Simulation summary

At the DFT-PBEsol level, an O substitutional on N (O_N) (site 2 of 6) in In3GaAl2N6 (P1, #1) (1 in 12) (remark: doubtful: it relaxed to a cell whose proportions differ from the given one's by over 8%) shows a computed largest energy gap near the Fermi level of 0.774 eV and a computed highest occupied to lowest unoccupied eigenvalue gap of 0.000 eV.